1. Rh₃Ti (Pm3̄m, No. 221), Bi at the Ti position (BiTi), doped with 25% bismuth: optPBE-vdW density of states within about 0.4 eV of the Fermi level 0.852 states/eV per atom
2. D024 TiPt3 (P63/mmc), Cu substituting for Pt (site 2 of 2), 1 in 24: r²SCAN substitution energy 0.66 eV
3. NiMnSrGe₂ (I4̄m2, No. 119), (100) slab, 6.2 Å thick film: HSE net magnetic moment 0.74 μB/atom
4. SnGe (P2₁, No. 4): HISS calculated smallest direct gap 0.756 eV
5. ZnNiAs (P4/nmm, No. 129), (001) slab, 5.5 Å thick film: r²SCAN work function 4.72 eV
6. YHBrI (P6̄m2, No. 187), Hf at the Y position (HfY) (site 2 of 2), 1 out of 8: r²SCAN+D3(BJ) lattice constant a 3.866 Å, lattice constant c 14.81 Å, mean distance from the doped site to its 3 nearest neighbours 2.023 Å, change in volume per atom -1.631 %
7. RhIr₂Fe (I4̄m2, No. 119): PET-OMat-S (machine-learned potential) elastic constant C44 233.1 GPa, Poisson's ratio (Hill average) 0.169, longitudinal speed of sound in a polycrystal 5.171 km/s, transverse speed of sound in a polycrystal 3.264 km/s, elastic Debye temperature 450.3 K
8. ZnCu₆Ni (P4/mmm, No. 123), Ag at the Cu position (AgCu) (site 1 of 2), 1 out of 24: r²SCAN substitution energy 0.57 eV
9. SnAlS₂ (R3̄m, No. 166), (112̄0) slab, 8.6 Å thick film: r²SCAN surface energy 0.49 J/m2
10. LiTaRuSi (F-43m), (110) surface, 6.4 Å film: SevenNet-0 (machine-learned potential) surface energy 1.24 J/m2
11. Cr₃MoV₄ (Pmmm, No. 47), neutral vanadium vacancy defect (Va_V) (next to 4 Cr and 4 Mo), 32-atom cell, chemical potentials of the pure elements: r²SCAN formation energy 3.63 eV
12. B1 yttrium antimonide, (001) slab, 18.4 Å thick film: r²SCAN+rVV10 density of states within about 0.2 eV of the Fermi level 0.081 states/eV per atom